{"formula": "gaseous SiH(NiPr2)", "case": "name: (diisopropylamido)hydridosilicon", "xc": "ωB97M-V//ωB97X-D3(BJ)", "remark": "more diffuse functions might bind the anion more", "Si 3p contribution to the orbital occupied by the extra electron at the optimized anion geometry [%]": 82, "N 2p contribution to the orbital occupied by the extra electron at the optimized anion geometry [%]": 11, "residual weight of the relaxed anion's extra-electron orbital after projecting out the occupied free-atom shells [%]": 6, "rms radius of the anion orbital holding the extra electron after geometry relaxation [Å]": 2.4}